DFT results

Within SevenNet-l3i5 (machine-learned potential), Y2Sc2AlN5 (space group R3m, rhombohedral) is found to have a single-crystal elastic constant C44 of 107.0 GPa, an isotropic Poisson ratio (VRH) of 0.273, a longitudinal wave velocity of the polycrystalline aggregate of 7.919 km s⁻¹, a transverse acoustic velocity vT in polycrystalline form of 4.422 km s⁻¹ and a ΘD (elastic) of 635.9 K.
In3AlN3As (space group Pm, monoclinic) was studied in PET-OMat-S (machine-learned potential), where its volume equals 17.4 Å³/atom.
Within PBEsol, MnFeNiO4 (space group Imma, orthorhombic) (at 2.5 GPa) is found to have a volume of 9.7 Å³/atom.
Li (space group Im-3m, cubic) (started as bcc) was studied in PET-MAD-S 1.6 (machine-learned potential), where its structural energy difference ΔE relative to the fcc phase equals 10.49 meV atom⁻¹.